[HISS] L12 Ni3Sn (Pm-3m): lowest ω_opt(Γ) (< 0 if imaginary) = 148.2 1/cm
[DFT-PBEsol] HfPtAu2 (P4/mmm): lowest ω_opt(Γ) (< 0 if imaginary) = 46.28 1/cm
[DFT (LDA)] Al3BN2P2 (P-4m2), +2.4% biaxial strain in the (001) plane, other dimensions held: lowest ω_opt(Γ) (< 0 if imaginary) = 176.7 1/cm
[DFT-HSE06] Cd3Hg2Zn3S8 (P3m1), -2% biaxial strain in the (0001) plane: lowest ω_opt(Γ) (< 0 if imaginary) = 18.68 1/cm
[PET-MAD-S 1.6 (machine-learned potential)] BaLaCuS2Se (Cmcm): lowest ω_opt(Γ) (< 0 if imaginary) = 44.96 1/cm
[DFT-PBEsol] LaAgZn2 (F-43m): lowest ω_opt(Γ) (< 0 if imaginary) = 87.20 1/cm
[PET-OMat-S (machine-learned potential)] KGeAs (R3m): lowest ω_opt(Γ) (< 0 if imaginary) = 84.34 1/cm
[DFT-HSE06] CsCoS2 (Immm): lowest ω_opt(Γ) (< 0 if imaginary) = -69.39 1/cm